Calculated properties

Q: What does DFT (r2SCAN) give for hexagonal BaTcO3?
A: The net magnetic moment μ is 0.00 μB/atom.

Task: estimate the DFT (r2SCAN) result for orthorhombic Y3TaN4 [#65].
Answer: ρ 7.90 g cm⁻³, signed distance to the hull of all other phases (positive above) 69 meV per atom, atomisation energy per atom 6.67 eV/atom and DOS at E_F 0.21 per eV per atom

Q: What does hybrid DFT (HSE06) give for monoclinic Ba2ErBiO6 [#12]?
A: The ρ is 7.99 g cm⁻³ and the signed distance to the hull of all other phases (positive above) is -83 meV per atom.

Q: What does RPBE give for the (10-1) surface of Eu2SiS4 [P21/m]?
A: The DFT (RPBE) adsorption energy for H* is 1.03 eV.

Q: What does r²SCAN+rVV10 give for tetragonal La4Mg [#139]?
A: The compression modulus is 27 GPa.

Task: estimate the r²SCAN+rVV10 result for CaNi3AgB [P6/mmm].
Answer: ρ 6.93 g cm⁻³, signed distance to the hull of all other phases (positive above) -16 meV per atom, atomisation energy per atom 4.69 eV/atom and DOS at E_F 0.30 per eV per atom

Q: What does PBEsol against the same mixture relaxed again give for LaMgGeSi [I41/amd] (compare: mixture)?
A: The PBEsol energy relative to the mixture of competing phases is -42 meV per atom.

Q: What does DFT (r2SCAN) give for cubic YNb31N32 [#221]?
A: The calculated band gap E_g is 0.00 eV.

Task: estimate the r²SCAN+rVV10 result for Ti5CuSb3 [P63/mcm].
Answer: calculated band gap E_g 0.00 eV

Task: estimate the r²SCANh result for triclinic La17YBi6O36 [#1].
Answer: calculated band gap in the presence of spin-orbit coupling 3.44 eV, ρ 6.62 g cm⁻³ and signed distance to the hull of all other phases (positive above) 68 meV per atom

Task: estimate the DFT (r2SCAN) result for cubic SrPd3O4 [#223].
Answer: ρ 7.83 g cm⁻³, signed distance to the hull of all other phases (positive above) -87 meV per atom, atomisation energy per atom 4.49 eV/atom and DOS at E_F 0.14 per eV per atom

Q: What does r²SCAN+rVV10 give for Ca2Au2Hg [P4/mbm]?
A: The ΔE_f is -0.72 eV/atom.